First-principles data

Q: What does DFT (PBE) give for HfW₂TiO₈ [Cmm2] (ε_biax = -0.75% in the (001) plane)?
A: The longest Ti bond length in the first coordination shell is 2.132 Å and the ε_zz (z normal to the (001) plane) is 0.841 %.

Task: estimate the DFT (PBEsol) result for HfTi2NiSi4 [Pm] (-3% biaxial strain in the (010) plane).
Answer: longest Ti bond length in the first coordination shell 2.954 Å and ε_zz (z normal to the (010) plane) 3.120 %